{"formula": "melt-quenched amorphous Hf0.5Lu0.39Si0.11O0.775N0.687", "xc": "r2SCAN", "remark": "a learned potential made the glass", "static dielectric constant": 19.1}
{"formula": "amorphous Sb31Se35Te34", "xc": "r2SCAN+rVV10", "remark": "a learned potential made the glass", "density [g/cm³]": 5.529, "Young's modulus [GPa]": 21.4, "mean bond length [Å]": 2.738, "formation energy [eV/atom]": -0.0717}
{"formula": "melt-quenched amorphous 64Ta2O5–36Al2O3 (mol%)", "xc": "r2SCAN", "remark": "a learned potential made the glass", "static dielectric constant": 15.0}
{"formula": "melt-quenched amorphous As18Sb13Te56.6Se12.4", "xc": "r2SCAN+D3", "remark": "a learned potential made the glass", "formation energy [eV/atom]": 0.0437}
{"formula": "melt-quenched amorphous Ge17Te54Se20S9", "xc": "r2SCAN", "remark": "a learned potential made the glass", "static dielectric constant": 18.6}
{"formula": "melt-quenched amorphous 78SnO2–14HfO2–8ZnO (mol%)", "xc": "r2SCAN+rVV10", "remark": "a learned potential made the glass", "density [g/cm³]": 6.954, "Young's modulus [GPa]": 134, "mean coordination of the cations": 5.86, "mean bond length [Å]": 2.069, "formation energy [eV/atom]": -2.01}
{"formula": "melt-quenched amorphous 70.5HfO2–15.6Al2O3–13.9ZrO2 (mol%)", "xc": "r2SCAN with HSE06's shift", "remark": "a learned potential made the glass", "calculated Tauc gap [eV]": 5.50, "refractive index at 633 nm": 2.025}
{"formula": "melt-quenched amorphous Si24Te45S23Se8", "xc": "r2SCAN+rVV10", "remark": "a learned potential made the glass", "density [g/cm³]": 3.946, "Young's modulus [GPa]": 15.2, "mean coordination": 2.50, "mean bond length [Å]": 2.417, "formation energy [eV/atom]": -0.231}